First-principles data

1. monoclinic HfO2 in P21/c, C on O's site next to Sc on Hf's site, charge 0, spin 1/2, on the O site with 3 Hf at a mean 2.08 Å, about C1 symmetry, nucleus: Sc with 6 O at 2.11 to 2.22 Å and 1 C at 2.29 Å, part of the defect, 2.29 Å from the atom with the most spin: PBEsol on HSE06 geometries (remark: transition-metal guests' couplings missed their lab check) isotropic ⁴⁵Sc hyperfine coupling a 9.22 MHz, axial ⁴⁵Sc hyperfine coupling b (A∥ = a + 2b) 2.79 MHz